Computed values

Within DFT (PBEsol), trigonal MgCdZn2Se4 (P3m1, trigonal) is found to have a formation energy per atom of -0.76 eV atom⁻¹.

Within DFT (r2SCAN), TiMoSiC3 (P3m1) is found to have a lowest Γ-point phonon frequency excluding acoustic modes (imaginary reported as negative) of 73.77 cm-1.

cubic RbLuRuH6 (F-43m, cubic) was studied in PET-OMAD-S (machine-learned potential) (remark: without LO-TO splitting), where its highest Γ-point phonon frequency equals 1805 cm-1.

Within HISS+SOC, orthorhombic In3SbSe2 (Fmmm, orthorhombic) is found to have a density of states within about 0.4 eV of the Fermi energy of 0.264 states/eV per atom.

Within DFT (PBEsol), monoclinic KSbS (P21/m, monoclinic) is found to have a reciprocal of the direction-averaged inverse hole effective mass of 0.477 mₑ, an isotropic shear modulus μ (Hill approximation) of 4.63 GPa, a Hill-averaged Young's modulus of 12.66 GPa, a ν_H of 0.366 and an isotropic aggregate V_P of 2.659 km/s.

Within PET-OMat-S (machine-learned potential), TiMo7 (P4/mmm) (remark: without LO-TO splitting) is found to have a highest Γ-point phonon frequency of 285 cm-1.

Within BLYP, hexagonal BaY (P-6m2, hexagonal) is found to have a basal-plane resistivity scaling figure of merit (ρ_0λ) of 16.80 10⁻¹⁶ Ω m² and a c-axis resistivity–mean free path product of 15.90 10⁻¹⁶ Ω m².

rhombohedral TaZr3Mo3Al (R3, rhombohedral) was studied in hybrid DFT (HSE06), where its density of states within about 0.2 eV of the Fermi energy equals 0.735 states/eV per atom.

rhombohedral AgRhSe2 (R-3m, rhombohedral) was studied in DFT (PBEsol), where its lowest Γ-point phonon frequency excluding acoustic modes (imaginary reported as negative) equals 51.55 cm-1, its reflectivity at 589 nm equals 54.91 %, its refractive index n (λ = 589 nm) equals 3.362, its k (589 nm) equals 3.286, its refractive index n (λ = 193 nm) equals 1.461 and its k (193 nm) equals 1.633.

Within DFT (r2SCAN), tetragonal B4P2AsSb (P-4m2, tetragonal) (-1.5% uniaxial strain along [001]) is found to have an energy difference ΔE with respect to the unstrained lattice of 2.647 meV per atom and a uniaxial tensile stress (negative in compression) of -4.034 GPa.

Within MS0, hexagonal CaZn2Si2 (P63/mmc, hexagonal) (remark: doubtful) is found to have a density of states within about 0.2 eV of the Fermi energy of 0.415 states/eV per atom.

Within DFT (PBEsol), orthorhombic V2Ag3Au5 (Amm2, orthorhombic) (remark: doubtful) is found to have a formation energy per atom of 0.04 eV atom⁻¹.